* an O vacancy with 2 N in place of 2 O beside it near the interface of monoclinic HfO2(001) on amorphous SiO2, 0.7 Å into the monoclinic HfO2 from interface 1: hybrid DFT (HSE06) (remark: one site in one model; a metastable level; involves a charge at which two N have bonded as N2 or its anion; the defect moves or rebonds away from this site; a nearby site is lower; a lower state of another sort isn't counted; this method missed its lab check) transition level above valence band of monoclinic HfO2 (+4/+3) 1.51 eV